First-principles data

compound; case; functional; remark; Ga 1s binding energy shift in the initial-state approximation, relative to the Ga mean in the pristine film [eV]; initial-state contribution to the Ga 1s binding energy shift, referenced to the same atom with no defect present [eV]
a-In–Ga–Zn–O with cation ratio In:Ga:Zn = 3:1:2; "Ga atom (bonded to 4 O; to 5 O without the defect; 3.46 Å from the defect) at interstitial H (charge +1; as a hydroxyl; nearest metals Zn at 2.5 Å, In at 2.5 Å, Zn at 2.7 Å, In at 2.8 Å and Ga at 3.5 Å)"; r2SCAN meta-GGA; "not checked against measurements; a learned potential made the glass; includes a lasting rearrangement of the glass; without the cell's charged background, about 0.2 eV higher per unit of positive charge; with the core hole its sign may differ"; -0.24; 0.09
a-In–Ga–Zn–O with cation ratio In:Ga:Zn = 2:1:1; "Ga atom (bonded to 4 O; 2.51 Å from the defect) at interstitial H (charge +1; as a hydroxyl; nearest metals Ga at 2.5 Å, In at 2.6 Å, In at 2.6 Å, Zn at 2.8 Å and In at 2.9 Å)"; r2SCAN meta-GGA; "not checked against measurements; a learned potential made the glass; without the cell's charged background, about 0.2 eV higher per unit of positive charge; with the core hole its sign may differ"; 0.34; 0.28
a-In–Ga–Zn–O with cation ratio In:Ga:Zn = 1:1:4; "Ga atom (bonded to 4 O; 3.44 Å from the defect) at interstitial H (charge -1; as a hydroxyl; nearest metals Zn at 2.4 Å, Zn at 2.4 Å, Ga at 3.1 Å, In at 3.4 Å and Ga at 3.4 Å)"; r2SCAN meta-GGA; "not checked against measurements; a learned potential made the glass; metals trap two of the electrons, and in HSE06 such forms are almost never as stable as charge +1; without the cell's charged background, about 0.2 eV higher per unit of positive charge; with the core hole its sign may differ"; 0.13; 0.05
a-In–Ga–Zn–O with cation ratio In:Ga:Zn = 2:2:1; "Ga atom (bonded to 4 O; 3.27 Å from the defect) at interstitial H (charge -1; as H on metal; nearest metals In at 1.7 Å, Ga at 2.5 Å, Ga at 2.6 Å, Ga at 3.3 Å and Ga at 3.3 Å)"; r2SCAN meta-GGA; "not checked against measurements; a learned potential made the glass; the structure isn't a minimum in HSE06; usually not the lowest form at this charge; without the cell's charged background, about 0.2 eV higher per unit of positive charge; with the core hole its sign may differ"; -0.51; -0.34
amorphous gallium-zinc oxide (2:1 Ga:Zn); "Ga atom (with a share of the trapped electrons; neighbours O at 1.84, 1.93 and 1.99 Å; nearest metal Ga at 2.61 Å; 1.45 Å from the defect) at an O vacancy (charge 0; the missing O was bonded to 3 Ga; nearest metals Ga at 1.4 Å, Ga at 1.6 Å, Ga at 2.3 Å, Ga at 3.4 Å and Zn at 3.4 Å)"; r2SCAN meta-GGA; "not checked against measurements; a learned potential made the glass; with the core hole its sign may differ"; 0.16; -0.06
a-In–Ga–Zn–O with cation ratio In:Ga:Zn = 4:2:3; "Ga atom (bonded to 4 O; 3.84 Å from the defect) at an O vacancy holding two H (charge +2; as one H on metal and a hydroxyl; the missing O was bonded to 2 In and 2 Ga; nearest metals Ga at 1.8 Å, Ga at 2.2 Å, In at 2.4 Å, In at 2.5 Å and Zn at 3.5 Å)"; r2SCAN meta-GGA; "not checked against measurements; a learned potential made the glass; without the cell's charged background, about 0.2 eV higher per unit of positive charge; with the core hole its sign may differ"; -0.11; 0.10
amorphous InGaZnO4 of low density (5.53 g/cm³); "Ga atom (bonded to 4 O; 3.05 Å from the defect) at an O vacancy holding one H (charge +1; as H on metal; the missing O was bonded to 3 Ga and 1 Zn; nearest metals Ga at 2.1 Å, Zn at 2.2 Å, Ga at 2.4 Å, Ga at 2.5 Å and Ga at 3.1 Å)"; r2SCAN meta-GGA; "not checked against measurements; a learned potential made the glass; the structure isn't a minimum in HSE06; without the cell's charged background, about 0.2 eV higher per unit of positive charge; with the core hole its sign may differ"; 0.28; 0.15
a-In–Ga–Zn–O with cation ratio In:Ga:Zn = 1:1:2; "Ga atom (bonded to 4 O; 3.69 Å from the defect) at an O vacancy holding one H (charge -1; as H on metal; the missing O was bonded to 1 In, 1 Ga and 2 Zn; nearest metals Zn at 1.9 Å, Zn at 1.9 Å, In at 2.5 Å, Ga at 2.9 Å and In at 3.4 Å)"; r2SCAN meta-GGA; "not checked against measurements; a learned potential made the glass; it may ionize in a larger cell; metals trap two of the electrons, and in HSE06 such forms are almost never as stable as charge +1; includes a lasting rearrangement of the glass; without the cell's charged background, about 0.2 eV higher per unit of positive charge; with the core hole its sign may differ"; 0.12; 0.20